Simulation summary

rutile germania (space group P4<sub>2</sub>/mnm), Mo<sub>Ge</sub>, charge +1, spin 1/2, about D2h symmetry, nucleus: Ge with 6 O at 1.87 to 1.94 Å, 3.47 Å from the atom with the most spin, mean of 4 alike; hybrid DFT (HSE06); C<sub>Q</sub>(⁷³Ge) 18.6 MHz; EFG asymmetry parameter η 0.76; Voronoi spin population of the atom 0.005 electrons; s-orbital spin population in the atom's PAW sphere 0.002 electrons; PAW-sphere p spin population of the atom 0.003 electrons; d contribution to the site's PAW-sphere spin magnetisation 0.001 electrons